Simulation summary

crystal	symmetry	case	method	remark	formation energy [eV per atom]	experiment
Cd3S3O10	P2_1	-	PBEsol	-	-1.34	-
cubic perovskite RbMnF3	Pm-3m	-	PBE	doubtful: it includes the strain energy of another functional's geometry	-2.56	-
BaCaNb2O6	Amm2	-	PBE	-	-2.83	-
CsHg4As3	P4/mmm	-	revPBE	-	-0.25	-
Sn2SiGeO8	Imm2	-	r²SCAN	-	-2.05	-
PdRuSi2	P2_1/m	-	PET-OMat-S (machine-learned potential)	-	-0.58	-
MnCl2 (manganous chloride)	C2/m	-	rev-vdW-DF2	-	-1.17	MnCl2 (R-3m): formation enthalpy -112 kcal/mol (298 K)
cubic perovskite lead(II) titanate	-	Pmmm initial structure	LDA	-	-2.57	PbTiO3 (macedonite, P4mm): formation enthalpy -1198.7 kJ/mol, or -2.4847 eV/atom (298.15 K)
TaW2N3	P-6m2	-	LAK	doubtful: it includes the strain energy of another functional's geometry	-0.42	-
fergusonite yttrium orthoniobate	C2/c	-	MACE-MPA-0 (machine-learned potential)	-	-3.27	-
Ta3VN4O4	Cm	-	r²SCAN	-	-2.02	-
ordered PtGe0.5Si0.5	P2_1/m	-	SCAN	doubtful: it includes the strain energy of another functional's geometry	-0.72	-
Cu2InAlO4	P2/m	-	LDA	-	-1.85	-
Cs2BiSbO4	C2	33% unlike-species pairs, C2 ordering	PBEsol	-	-1.49	-
ordered InP0.5Sb0.5	P-4m2	50% unlike-species pairs, P-4m2 ordering	PBE+D3	doubtful: it includes the strain energy of another functional's geometry	-0.12	-
IrCo3	P-6m2	-	PBE	-	0.06	-